HSE06 on HSE06+D3(BJ) geometries run on HfO2 (amorphous) on WS2 (monolayer), Hf atom (bonded to 5 O at 1.94 to 2.56 Å and 1 S at 2.93 Å; 2.0 Å from the defect's centre; 1.4 Å into the amorphous HfO2 from the interface) at an O dangling bond (backed by two Hf) (charge -1; 1.2 Å into the amorphous HfO2 from the interface) in a stack (remark: one small model of the interface) finished: ground-state Hf partial charge from intrinsic atomic orbitals = 1.44 e
DFT-HSE06 run on amorphous HfO2 film on amorphous SiO2, Hf atom (bonded to 1 H at 2.03 Å and 6 O at 2.05 to 2.19 Å; bonded to the added H; 3.5 Å into the amorphous HfO2 from the interface) at interstitial H (charge -1; 5.2 Å into the amorphous HfO2 from the interface) in a stack (remark: one small model of the interface; includes a wider rearrangement of the stack) finished: ground-state Hf partial charge from intrinsic atomic orbitals = 1.47 e